DFT results

Within DFT-r2SCAN, an O vacancy with 2 N in place of 2 O beside it near the interface of amorphous HfO2 on amorphous InGa3Zn2O8 (at a depth of 0.7 Å in amorphous InGa3Zn2O8 from interface 1) (remark: one site in one model; shallow levels aren't counted; involves a charge at which two N have bonded as N2 or its anion; the defect moves or rebonds away from this site; includes a wider rearrangement of the stack) is found to have a q(EF = E_VBM), a-InGa3Zn2O8 of 5 e.
near-interface Zn_Al in an a-Al2O3/a-InGa3Zn2O8 stack (at a depth of 0.2 Å in amorphous InGa3Zn2O8 from interface 1, 5-fold coordinated by O) was studied in DFT-r2SCAN (remark: one site in one model; shallow levels aren't counted), where its q(EF = E_VBM), a-InGa3Zn2O8 equals 0.00 e and its charge state of lowest formation energy at the conduction band minimum of amorphous InGa3Zn2O8 equals -1 e.